Calculated properties

At the DFT (r2SCAN) level, RaMn2Bi2 (Pnma) shows a volume of 32.0 Å³/atom.